Simulation summary

With HSE06-D3(BJ)//r2SCAN+rVV10, we obtain for the etch step (*Si)CF3 + F(g) → *Si• + CF4(g) (F• breaking the last C-Si back bond, from the C side; once the site has reacted with 2 F2; C in place of the reacting Si atom) on Si(100)-(2×1), with one F on each dimer atom (1.18 nm² cell) (remark: not checked against measurements) an E_ads of the reactant prior to reaction (more negative = stronger binding) of -0.01 eV and a reaction energy at infinite separation of both reactants and products of -3.38 eV.